Simulation summary

PET-OMat-S (machine-learned potential) predicts that SnCdPb3Te5 [Cm] has a mean atomic volume of 33.6 Å^3/atom.
LDA predicts that a neutral Cu-on-Pt antisite in PtCu2Al [C2/m] (36-atom cell) has a density of states within about 0.4 eV of the Fermi energy of 0.310 states/eV per atom.